Relaxed structures from a DFT study of the aqueous cleavage of the Sc-N bond of ScF2(H2O)-NHSc(OH)2(H2O) (a cluster model of ScN) by HF2⁻; 3 further explicit waters

They can include metastable forms and fragments. Learned potentials proposed many of the starting structures.

The reactants' complex (4 F, 14 H, 1 N, 7 O and 2 Sc atoms, charge -1, singlet), relaxed in B3LYP-D4 in a continuum of water:
28
pbc="F F F"
O -1.507 0.597 -3.141
Sc -0.558 0.598 -1.434
O 0.119 2.486 -1.195
O -0.916 -1.561 -1.131
N 1.566 0.051 -1.551
Sc 2.455 -0.226 0.397
O 1.047 -0.756 1.921
F 4.271 0.365 0.624
F 2.784 -2.116 0.124
F -0.262 1.398 2.429
F -0.609 -2.528 1.182
O -2.897 -1.328 1.557
O 1.706 1.841 0.813
O -1.684 0.79 0.394
H -1.536 1.353 -3.744
H -0.482 3.205 -0.956
H 0.404 -1.494 1.667
H -0.563 -2.171 -1.796
H 1.709 -0.796 -2.109
H 1.007 1.808 1.525
H 0.487 0.014 2.234
H -1.154 1.098 1.196
H -2.072 -1.878 1.475
H -3.568 -1.794 1.037
H 1.19 2.212 0.031
H -0.765 -1.993 -0.227
H -2.222 0.024 0.731
H 2.051 0.803 -2.052

An intermediate (4 F, 14 H, 1 N, 7 O and 2 Sc atoms, charge -1, singlet), relaxed in B3LYP-D4 in a continuum of water:
28
pbc="F F F"
O 1.466 3.094 -0.794
Sc 0.539 1.427 -0.399
O -1.5 1.41 -0.541
O 0.64 0.577 -2.408
N 1.567 -0.314 0.324
Sc 0.271 -1.984 1.175
O 0.924 -3.055 -0.705
F -0.929 -3.493 1.609
F 1.779 -2.713 2.182
F -0.269 -1.758 -2.546
F -0.369 -0.687 2.545
O -2.262 2.952 1.5
O -1.393 -1.267 -0.213
O 0.193 1.75 1.771
H 2.34 3.393 -0.51
H -1.912 1.561 -1.404
H 0.699 -3.997 -0.749
H 0.294 -0.377 -2.513
H 2.203 -0.072 1.091
H -1.581 -0.289 -0.249
H 0.517 -2.629 -1.522
H -0.629 2.286 1.892
H -2.142 2.387 0.686
H -2.953 2.512 2.018
H -1.131 -1.481 -1.146
H 1.489 0.621 -2.874
H -0.015 0.869 2.181
H 2.166 -0.721 -0.4

An intermediate (4 F, 14 H, 1 N, 7 O and 2 Sc atoms, charge -1, singlet), relaxed in B3LYP-D4 in a continuum of water:
28
pbc="F F F"
O -1.518 3.043 0.874
Sc -0.792 1.3 0.369
O -1.881 -0.396 0.076
O -0.402 0.531 2.4
N 1.328 1.129 0.147
Sc 2.278 -0.963 0.214
O 0.239 -1.966 -0.131
F 2.93 -2.841 0.302
F 4.067 -0.195 0.498
F 2.356 -0.874 -1.808
F 1.715 -0.918 2.169
O -0.966 1.636 -1.79
O -2.579 -1.158 2.544
O 0.21 -0.277 -3.157
H -2.396 3.413 0.71
H -2.479 -0.471 -0.681
H -1.139 -0.065 2.682
H 0.419 -0.042 2.398
H 1.654 1.576 -0.715
H -0.612 -1.432 -0.095
H 0.192 -2.48 -0.95
H 1.803 1.631 0.904
H 1.052 -0.506 -2.677
H -0.673 2.498 -2.125
H -0.518 0.938 -2.363
H -2.325 -2.082 2.689
H 0.479 -0.03 -4.054
H -2.442 -0.999 1.57

An intermediate (4 F, 14 H, 1 N, 7 O and 2 Sc atoms, charge -1, singlet), relaxed in B3LYP-D4 in a continuum of water:
28
pbc="F F F"
O 1.468 0.667 -2.64
Sc -0.308 -1.646 -0.323
O 0.911 -1.885 -1.911
O -1.707 -0.94 1.314
N 1.106 -0.445 0.839
Sc 0.734 1.695 1.231
O -0.081 -3.422 0.538
F 1.89 2.101 -0.364
F 2.173 1.944 2.562
F -0.603 1.015 2.618
F -0.909 2.144 0.098
O -1.066 0.153 -1.5
O 0.399 3.916 1.769
O -2.236 -2.428 -1.249
H 1.677 1.161 -1.814
H 1.593 -2.57 -1.894
H -2.627 -0.738 1.09
H -1.372 -0.178 1.867
H 1.2 -0.891 1.757
H 1.441 -0.29 -2.379
H 0.31 -4.19 0.101
H 2.026 -0.542 0.401
H -2.728 -3.125 -0.786
H -0.35 0.415 -2.121
H -1.128 0.942 -0.891
H -0.059 4.49 1.136
H -2.899 -1.789 -1.556
H 1.145 4.435 2.11

An intermediate (4 F, 14 H, 1 N, 7 O and 2 Sc atoms, charge -1, singlet), relaxed in B3LYP-D4 in a continuum of water:
28
pbc="F F F"
O -2.569 0.811 -0.54
Sc -0.351 0.305 -0.749
O 1.465 -0.29 -1.386
O -1.343 -1.401 -1.916
N -0.355 -0.859 1.069
Sc 1.329 -0.91 2.6
O 2.618 -1.126 0.771
F 1.182 -2.864 2.765
F 3.044 -0.77 3.59
F -3.087 0.172 -2.981
F 0.143 -0.462 4.101
O 1.553 1.31 2.212
O -0.787 1.308 -2.758
O 0.147 2.018 0.169
H -2.752 1.735 -0.311
H 1.559 -0.917 -2.117
H 3.513 -0.761 0.825
H -1.708 -2.128 -1.389
H -0.486 -1.847 0.825
H -0.161 1.11 -3.471
H 2.225 -0.809 -0.113
H 0.425 2.821 -0.294
H 1.357 1.884 2.968
H -2.995 0.649 -1.43
H -1.68 0.974 -3.063
H -2.11 -1.002 -2.418
H 1.014 1.67 1.429
H -1.19 -0.62 1.614

The products' complex (4 F, 14 H, 1 N, 7 O and 2 Sc atoms, charge -1, singlet), relaxed in B3LYP-D4 in a continuum of water:
28
pbc="F F F"
O -1.272 -1.036 0.945
Sc -1.827 0.136 -0.896
O -2.988 -1.432 -1.296
O 0.045 -0.561 -1.712
N -3.473 1.134 0.402
Sc 2.608 -0.319 1.365
O 2.01 -1.299 -0.403
F 1.904 1.373 0.447
F 3.475 0.767 2.792
F 3.39 -2.016 2.04
F 0.854 -0.568 2.316
O -0.587 1.726 0.09
O -2.229 1.284 -2.462
O 4.576 0.081 0.223
H -0.445 -0.862 1.478
H -3.579 -1.429 -2.061
H 5.404 0.042 0.727
H 0.378 -0.118 -2.506
H -3.367 2.148 0.494
H 2.135 -2.255 -0.464
H 0.898 -0.895 -1.152
H -3.505 0.757 1.353
H 4.72 -0.479 -0.556
H 0.4 1.589 0.228
H -0.903 2.209 0.868
H -2.835 1.042 -3.174
H -4.399 0.977 -0.003
H -1.388 -1.997 0.918

The products' complex (4 F, 14 H, 1 N, 7 O and 2 Sc atoms, charge -1, singlet), relaxed in B3LYP-D4 in a continuum of water:
28
pbc="F F F"
O -1.732 0.852 2.739
Sc -1.032 -0.439 0.963
O -0.286 -1.604 -0.511
O -1.574 1.232 -0.397
N -0.448 -2.035 2.542
Sc 1.902 1.307 -2.668
O 2.428 0.665 -0.591
F 3.357 0.081 -3.228
F 1.268 1.702 -4.492
F 3.064 2.89 -2.509
F 0.34 2.23 -1.738
O 0.518 -0.484 -2.698
O -2.941 -1.054 0.962
O 0.727 0.569 1.309
H -1.08 1.197 3.369
H -0.698 -2.454 -0.721
H 0.78 -1.197 -3.299
H -0.834 1.635 -0.944
H -0.872 -2.946 2.347
H 0.563 -2.187 2.578
H 2.985 -0.121 -0.502
H -0.738 -1.779 3.489
H 0.212 -0.94 -1.837
H -2.315 1.079 -1.002
H -2.489 0.562 3.27
H 0.826 1.332 1.893
H 1.748 0.632 0.182
H -3.678 -0.727 1.493

The reactants' complex (4 F, 14 H, 1 N, 7 O and 2 Sc atoms, charge -1, singlet), relaxed in B3LYP-D4 in a continuum of water:
28
pbc="F F F"
O -1.493 0.486 -3.537
Sc -1.009 0.377 -1.643
O -0.438 2.277 -1.243
O -1.747 -1.706 -1.588
N 0.996 -0.386 -1.341
Sc 1.884 -0.178 0.668
O 0.152 -1.122 1.633
F 3.369 0.936 0.079
F 2.788 -1.899 0.695
F -1.445 0.867 2.218
F -1.098 -2.943 0.434
O -2.466 0.588 -0.037
O 0.731 1.702 1.045
O 2.574 0.168 2.819
H -1.368 1.286 -4.067
H 0.094 2.786 -1.871
H -0.344 -1.872 1.162
H -1.551 -2.253 -2.363
H 1.035 -1.371 -1.618
H 0.358 2.054 0.178
H -0.532 -0.467 1.933
H 2.136 -0.37 3.499
H -2.094 0.723 0.91
H -3.139 -0.107 0.031
H -0.083 1.511 1.585
H -1.488 -2.264 -0.754
H 2.542 1.08 3.152
H 1.636 0.099 -1.979
